Computed values

| Crystal | System | Theory | Remark | Result |
|---|---|---|---|---|
| rutile GeO2:Sb (P42/mnm) with Sb_Ge on 6.25% of Ge sites, 2.2×10²¹ cm⁻³ | periodic neutral impurities, r2SCAN lattice of the undoped host, spin-orbit coupling neglected | HSE06 on r2SCAN geometries | not checked against measurements | relative band velocity at EF (doped/undoped, with the dopant-array band-folding correction) 1.03; Fermi-surface spectral weight of the unfolded band 86 %; relative Sb weight in the band's Fermi-surface states 15 %; projected weight of the undoped band on the atom to be replaced, at the Fermi surface 3.4 % |
| BAs (F-43m) with Sn on 3.12% of the B sites (1.1×10²¹ cm⁻³) | periodic array of neutral dopants, at the undoped r2SCAN lattice, no spin-orbit coupling | HSE06 on r2SCAN geometries | not checked against measurements | relative band velocity at EF (doped/undoped, with the dopant-array band-folding correction) 0.97; Fermi-surface spectral weight of the unfolded band 83 %; relative Sn weight in the band's Fermi-surface states 7.8 %; projected weight of the undoped band on the atom to be replaced, at the Fermi surface 1.4 % |
| R3m InGaZnO4 with 11.1% of the In atoms replaced by Pb (1.4×10²¹ cm⁻³) | Ga and Zn ordered into separate layers, periodic impurities in the neutral charge state, lattice vectors from r2SCAN before doping, SOC off | TASK on r2SCAN geometries | not checked against measurements | doped-to-undoped conduction band velocity ratio at the filling level for one electron per dopant, corrected for supercell band folding 0.98; Bloch spectral weight of the unfolded CB where EF would lie if each dopant donated one electron 81 %; Pb-derived fraction of the conduction band (CB) at the nominal Fermi level for one electron per impurity 3.1 %; contribution of the replaced host atom to the conduction band before doping, at the Fermi level for one electron per dopant 2.8 % |
| InAs:Cl (F-43m, N_Cl = 5.6×10²⁰ cm⁻³, 3.12% of As sites) | periodic array of neutral dopants, at the undoped r2SCAN+rVV10 lattice, site symmetry mm2, no spin-orbit coupling | HSE06 on r2SCAN geometries | not checked against measurements; the host is distorted throughout the cell | doped-to-undoped conduction band velocity ratio at the filling level for one electron per dopant, corrected for supercell band folding 0.84; Bloch spectral weight of the unfolded CB where EF would lie if each dopant donated one electron 77 %; Cl-derived fraction of the conduction band (CB) at the nominal Fermi level for one electron per impurity 0.4 %; contribution of the replaced host atom to the conduction band before doping, at the Fermi level for one electron per dopant 1.1 % |
| BAs (F-43m) with Te on 1.56% of the As sites (5.7×10²⁰ cm⁻³) | periodic array of neutral dopants, at the undoped r2SCAN lattice, no spin-orbit coupling | LAK on r2SCAN geometries | not checked against measurements | relative band velocity at EF (doped/undoped, with the dopant-array band-folding correction) 0.99; Fermi-surface spectral weight of the unfolded band 94 %; relative Te weight in the band's Fermi-surface states 5.5 %; projected weight of the undoped band on the atom to be replaced, at the Fermi surface 0.9 % |
| GaAs:Sn (F-43m, N_Sn = 6.9×10²⁰ cm⁻³, 3.12% of As sites) | periodic neutral impurities, r2SCAN lattice of the undoped host, spin-orbit coupling neglected | LAK on r2SCAN geometries | not checked against measurements; the mass is rough, as the band is strongly mixed | relative band velocity at EF (doped/undoped, with the dopant-array band-folding correction) 1.01 |
| Se-doped 2H-WS2 (P63/mmc) with 2.08% of S sites substituted (7.7×10²⁰ cm⁻³) | neutral dopants periodically arranged in the layered bulk, cell fixed to the undoped r2SCAN+rVV10 one, spin-orbit interaction omitted | LAK on r2SCAN+rVV10 geometries | not checked against measurements | doped-to-undoped conduction band velocity ratio at the filling level for one electron per dopant, corrected for supercell band folding 1.01; Bloch spectral weight of the unfolded CB where EF would lie if each dopant donated one electron 99 %; Se-derived fraction of the conduction band (CB) at the nominal Fermi level for one electron per impurity 0.7 %; contribution of the replaced host atom to the conduction band before doping, at the Fermi level for one electron per dopant 0.5 % |
| AlN (P63mc) with Ga on 2.78% of the Al sites (1.3×10²¹ cm⁻³) | periodic array of neutral dopants, at the undoped r2SCAN lattice, no spin-orbit coupling | r2SCAN meta-GGA | not checked against measurements | doped-to-undoped conduction band velocity ratio at the filling level for one electron per dopant, corrected for supercell band folding 1; Bloch spectral weight of the unfolded CB where EF would lie if each dopant donated one electron 96 %; Ga-derived fraction of the conduction band (CB) at the nominal Fermi level for one electron per impurity 5.9 %; contribution of the replaced host atom to the conduction band before doping, at the Fermi level for one electron per dopant 1.8 % |
| GaAs:Sc (F-43m, N_Sc = 3.4×10²⁰ cm⁻³, 1.56% of Ga sites) | periodic neutral impurities, r2SCAN lattice of the undoped host, spin-orbit coupling neglected | TASK on r2SCAN geometries | not checked against measurements | doped-to-undoped conduction band velocity ratio at the filling level for one electron per dopant, corrected for supercell band folding 0.94; Bloch spectral weight of the unfolded CB where EF would lie if each dopant donated one electron 91 %; Sc-derived fraction of the conduction band (CB) at the nominal Fermi level for one electron per impurity 4.2 %; contribution of the replaced host atom to the conduction band before doping, at the Fermi level for one electron per dopant 1.0 % |
| GaAlAs2 (space group P-4m2) in which C replaces 3.12% of the As atoms (6.8×10²⁰ cm⁻³) | chemically ordered alloy, periodic neutral impurities, r2SCAN lattice of the undoped host, spin-orbit coupling neglected | r2SCAN meta-GGA | not checked against measurements | relative band velocity at EF (doped/undoped, with the dopant-array band-folding correction) 0.97; Fermi-surface spectral weight of the unfolded band 96 %; relative C weight in the band's Fermi-surface states 1.6 %; projected weight of the undoped band on the atom to be replaced, at the Fermi surface 2.4 % |
| orthorhombic Pmc2₁ MgZnO2 with Sn at 1.3×10²¹ cm⁻³ on 6.25% of Zn sites | chemically ordered alloy, periodic neutral impurities, r2SCAN lattice of the undoped host, spin-orbit coupling neglected | r2SCAN meta-GGA | not checked against measurements | doped-to-undoped conduction band velocity ratio at the filling level for one electron per dopant, corrected for supercell band folding 0.89; Bloch spectral weight of the unfolded CB where EF would lie if each dopant donated one electron 73 %; Sn-derived fraction of the conduction band (CB) at the nominal Fermi level for one electron per impurity 6.1 %; contribution of the replaced host atom to the conduction band before doping, at the Fermi level for one electron per dopant 1.9 % |
| rutile GeO2:Cl (P42/mnm) with Cl_O on 2.08% of O sites, 1.5×10²¹ cm⁻³ | periodic neutral impurities, r2SCAN lattice of the undoped host, spin-orbit coupling neglected | r2SCAN meta-GGA | not checked against measurements | relative band velocity at EF (doped/undoped, with the dopant-array band-folding correction) 0.99; Fermi-surface spectral weight of the unfolded band 93 %; relative Cl weight in the band's Fermi-surface states 1.9 %; projected weight of the undoped band on the atom to be replaced, at the Fermi surface 0.9 % |
| BAs (F-43m) with Ge on 1.56% of the As sites (5.7×10²⁰ cm⁻³) | periodic array of neutral dopants, at the undoped r2SCAN lattice, no spin-orbit coupling | r2SCAN meta-GGA | not checked against measurements | relative band velocity at EF (doped/undoped, with the dopant-array band-folding correction) 0.98; Fermi-surface spectral weight of the unfolded band 94 %; relative Ge weight in the band's Fermi-surface states 3.4 %; projected weight of the undoped band on the atom to be replaced, at the Fermi surface 0.9 % |
| InAlP2 (P-4m2) with Ge on 3.12% of the Al sites (3.4×10²⁰ cm⁻³) | ordered alloy, periodic array of neutral dopants, at the undoped r2SCAN lattice, no spin-orbit coupling | LAK on r2SCAN geometries | not checked against measurements | doped-to-undoped conduction band velocity ratio at the filling level for one electron per dopant, corrected for supercell band folding 1.01; Bloch spectral weight of the unfolded CB where EF would lie if each dopant donated one electron 93 %; Ge-derived fraction of the conduction band (CB) at the nominal Fermi level for one electron per impurity 3.8 %; contribution of the replaced host atom to the conduction band before doping, at the Fermi level for one electron per dopant 0.6 % |
| GaAs:B (F-43m, N_B = 3.4×10²⁰ cm⁻³, 1.56% of Ga sites) | periodic neutral impurities, r2SCAN lattice of the undoped host, spin-orbit coupling neglected | TASK on r2SCAN geometries | not checked against measurements | doped-to-undoped conduction band velocity ratio at the filling level for one electron per dopant, corrected for supercell band folding 1; Bloch spectral weight of the unfolded CB where EF would lie if each dopant donated one electron 97 %; B-derived fraction of the conduction band (CB) at the nominal Fermi level for one electron per impurity 3.5 %; contribution of the replaced host atom to the conduction band before doping, at the Fermi level for one electron per dopant 1.0 % |
| thallium-doped InP (F-43m) with a dopant concentration of 3.1×10²⁰ atoms/cm³ (1.56% of the indium replaced) | neutral dopants in a periodic supercell, lattice constants fixed at the undoped r2SCAN+rVV10 values, without SOC | TASK on r2SCAN geometries | not checked against measurements | doped-to-undoped conduction band velocity ratio at the filling level for one electron per dopant, corrected for supercell band folding 1.08; Bloch spectral weight of the unfolded CB where EF would lie if each dopant donated one electron 95 %; Tl-derived fraction of the conduction band (CB) at the nominal Fermi level for one electron per impurity 8.6 %; contribution of the replaced host atom to the conduction band before doping, at the Fermi level for one electron per dopant 0.9 % |
| N-doped 2H-MoS2 (P63/mmc) with 1.56% of S sites substituted (5.8×10²⁰ cm⁻³) | neutral dopants periodically arranged in the layered bulk, cell fixed to the undoped r2SCAN+rVV10 one, spin-orbit interaction omitted | LAK on r2SCAN+rVV10 geometries | not checked against measurements; the mass is rough, as the band is strongly mixed | relative band velocity at EF (doped/undoped, with the dopant-array band-folding correction) 0.83 |